Simulation summary

CdGa2InZn2 [P4mm] | DFT-PBEsol (remark: doubtful) | mixing energy relative to ZnInGa and ZnCdGa in the P4/nmm structure: 2.810 meV per atom
Zn4CdIn3Ga4 [I4mm] | DFT (LDA) (remark: doubtful: it includes the strain energy of another functional's geometry) | mixing energy relative to ZnInGa and ZnCdGa in the P4/nmm structure: 2.910 meV per atom